Compound & Symmetry & Method & Remark & net spin moment [μB/atom] \\
\hline
orthorhombic PrTiN₂ & Pmmn & r²SCAN & 4f moments left out & 0.00 \\
orthorhombic SrLaIn & Pnma & r²SCAN & - & 0.00 \\
orthorhombic CsErZnTe₃ & Cmcm & HSE06+D3 & 4f moments left out & 0.00 \\
α-lithium nitridoborate & - & r²SCAN & - & 0.00 \\
orthorhombic W₂B₃ & Imm2 & r²SCAN & - & 0.00 \\
MnNiSi2 & P21/m & r²SCAN & - & 0.00 \\
tetragonal Li₂NiGe₂ & P4/mbm & r²SCAN & - & 0.00 \\
trigonal Bi₂Sn₂Te₅ & P3̄m1 & r2SCAN+rVV10 & - & 0.00 \\
monoclinic rubidium trimolybdate & C2/c & r²SCAN & - & 0.00 \\
MnP-type zirconium monotelluride & - & r2SCAN+rVV10 & - & 0.00 \\
orthorhombic FeGaGe & Fddd & r²SCAN & - & 0.65 \\
monoclinic ZnFeSi₂O₆ & C2/c & r2SCAN+U & - & 0.00 \\
rhombohedral Sc₄AsS₃ & R3̄m & r2SCAN+rVV10 & - & 0.00 \\
Ti2Ag & I4/mmm & r²SCAN & - & 0.00 \\
cubic IrSi₂ & Fm3̄m & r²SCAN & - & 0.00 \\
orthorhombic YRhGe₂ & Immm & r²SCAN & - & 0.00 \\
tetragonal BaAg₂As₂ & I4/mmm & r²SCAN & - & 0.00 \\
monoclinic copper iodate & P2₁/m & r2SCAN+U+rVV10 & the magnetic order is undecided & 0.11 \\
monoclinic Ag₃ZrTe₄ & Pm & r²SCAN & - & 0.00 \\
rhombohedral La₃MoO₆ & R3̄ & r2SCAN+U & the magnetic order is undecided & 0.00 \\
rhombohedral FeCo₃Ni₃ & R3 & r²SCAN & - & 1.46 \\
low-temperature trivanadium pentoxide & - & HSE & - & 0.38 \\
cubic Ti₆ZnSn & Pm3̄ & r²SCAN & - & 0.00 \\
Hg4Se3S & Pmn21 & r2SCAN+rVV10 & - & 0.00 \\
Fe2Pt & Fd-3m & r²SCAN & - & 2.00 \\
Cs2K5O2Br3 & I4/mmm & r2SCAN+rVV10 & - & 0.00 \\
Li2PbGeS4 & I-42m & r²SCAN & - & 0.00 \\
monoclinic AgBr₂Cl & Cm & r²SCAN & - & 0.00 \\
orthorhombic Ni₃Sb & Pmmn & r²SCAN & - & 0.00 \\
Lu5Si3 & P63/mcm & r²SCAN & - & 0.00 \\
orthorhombic ZrMnB₄ & Pbam & r²SCAN & - & 0.00 \\
orthorhombic AuGa & Pnma & r²SCAN & - & 0.00 \\